Computed values

| Crystal | System | Functional | Remark | Mean energy of the third-lowest Ti d level in the conduction band (above the valence band edge) [eV] | Bottom of the third-lowest Ti d level in the conduction band (above the valence band edge) [eV] | Top of the third-lowest Ti d level in the conduction band (above the valence band edge) [eV] | Filling of the third-lowest Ti d level in the conduction band [%] | Share on Ti of the third-lowest Ti d level in the conduction band [%] |
|---|---|---|---|---|---|---|---|---|
| titanium-doped P6₃mc ZnO with 1.39% substitution on the zinc sublattice (5.9×10²⁰ dopant atoms/cm³) | neutral dopants on a regular lattice, r2SCAN cell of the dopant-free crystal, SOC off | LAK on r2SCAN geometries | not checked against measurements | 3.93 | 3.68 | 4.25 | 0.0 | 54 |